Calculated properties

HSE06 gives Cr2CeNa3Se6 (space group C2/m) a calculated smallest direct gap of 2.01 eV. HSE06 gives YCuZnP2 (space group P3m1) a calculated smallest direct gap of 1.40 eV and a calculated electronic band gap Eg with SOC included of 0.49 eV. HSE06 gives C4N4S4Cl2 (space group Pbca) a calculated smallest direct gap of 1.77 eV and a calculated electronic band gap Eg with SOC included of 1.77 eV. HSE06 gives AlIn2YSe6 (space group C2/c) a calculated smallest direct gap of 2.17 eV and a calculated electronic band gap Eg with SOC included of 2.06 eV.